ditungsten carbide (space group P-31m, trigonal), Mo in solid solution, rich limits from the elemental reference phases or the onset of spontaneous vacancy formation, neglecting secondary compound phases | PBEsol on r²SCAN geometries (remark: the same calculation in r2SCAN missed its lab check) | equilibrium activation energy of diffusion by W vacancies, from its most stable site (W-rich): 4.64 eV | equilibrium activation energy of diffusion by W vacancies, from its most stable site (C-rich): 4.54 eV